## C₇MoNb₄Ta₂ (No. 166)
MACE-MPA-0 (machine-learned potential) results
shear modulus (VRH average): 180.6 GPa
Hill-averaged Young's modulus: 461.8 GPa
elastic modulus C11: 572.9 GPa
elastic modulus C12: 211.8 GPa
elastic modulus C13: 254.8 GPa
elastic modulus C33: 538.3 GPa

## AgPd₂Sn₈ (No. 12), (1 0 0) slab, 8.2 Å thick film
TM results
work function φ: 4.24 eV

## KPbP (P63mc), (11-20) surface, 6.2 Å film
r2SCAN results
surface formation energy: 0.43 J/m2

## Fe₂MoPt₃ (No. 123), (1 0 1) slab, 10.5 Å thick film
HSE06 results
density of states N(E) averaged over approximately EF ± 0.2 eV: 0.403 states/eV per atom
electron spin polarization in an energy window around EF: -18.01 %
largest atomic spin magnetic moment: 3.576 μB

## BeCdSe₂ (No. 33), (0 1 0) slab, 11.9 Å thick film
HSE06 results
calculated minimum direct energy gap: 3.160 eV

## PtSeSn (No. 29), (1 0 0) slab, 12.5 Å thick film
r2SCAN results
remark: doubtful: it includes the strain energy of another functional's geometry
surface formation energy: 1.05 J/m2

## O₆SbScSr₂ (No. 14), (0 1 0) slab, 8.5 Å thick film
WC results
VBM depth below vacuum: 5.73 eV

## Ga₂O₉Sr₃Ta (No. 164)
optB88-vdW results
density of states N(E) averaged over approximately EF ± 0.4 eV: 0.459 states/eV per atom

## Au₂Se₄SnSr (No. 23), (0 1 0) slab, 11.8 Å thick film
PET-OMat-S (machine-learned potential) results
surface formation energy: 0.26 J/m2

## AsGaSZn (No. 160)
HSE06 results
volume: 21.6 A^3/atom

## BeCd2ZnS4 (R3m)
HSE06 results
enthalpy of formation: -0.79 eV per atom

## K2NaNbO4 (I-4)
SevenNet-l3i5 (machine-learned potential) results
bulk modulus K: 37 GPa

## WIrO6 (Fm-3m), Mo substituting for W, 1 in 4
BEEF-vdW results
remark: doubtful
density of states N(E) averaged over approximately EF ± 0.4 eV: 0.523 states/eV per atom

## AuPt₂Zn (No. 123)
vdW-DF2 results
calculated bandgap energy: 0.00 eV

## NPtTi₂V (No. 65)
MACE-MPA-0 (machine-learned potential) results
volume: 13.1 A^3/atom

## NiPS (P21/c), (001) surface, 10.9 Å film
HISS results
density of states N(E) averaged over approximately EF ± 0.2 eV: 0.237 states/eV per atom

## Ag₃Au₈In₂ (No. 65), Al substitutional on In, 1/4 substitution
HSE06 results
density of states N(E) averaged over approximately EF ± 0.4 eV: 0.281 states/eV per atom

## ZrCr2Al4 (I4/mmm)
LDA results
remark: doubtful: it includes the strain energy of another functional's geometry
enthalpy of formation: -0.24 eV per atom

## CuNi (No. 141)
HSE06 results
remark: doubtful: it includes the strain energy of another functional's geometry
enthalpy of formation: 0.16 eV per atom

## CeCuOTe (No. 129), (1 0 0) slab, 8.1 Å thick film
TASK results
electron affinity χ: 1.67 eV

## AgPd₄Sc₃ (No. 166), Ni substitutional on Pd (next to 3 Ag, 6 Pd and 5 Sc), 1/16 substitution
HSE06 results
density of states N(E) averaged over approximately EF ± 0.4 eV: 0.466 states/eV per atom

## FN₂Sr₂ (No. 15)
r2SCAN results
unit-cell parameter a: 13.47 angstrom
unit cell dimension b: 4.260 angstrom
lattice parameter c: 6.560 angstrom
mass density: 4.120 g/cc
mean nearest-neighbour (NN) spacing: 2.007 angstrom
conventional unit cell angle β: 107.9 deg

## Al₂EuGa₂ (No. 139), (1 0 0) slab, 8.4 Å thick film
PBEsol results
work function φ: 4.00 eV

## PbRb₄SnZn₂ (No. 38)
vdW-DF-cx results
enthalpy of formation: -0.17 eV per atom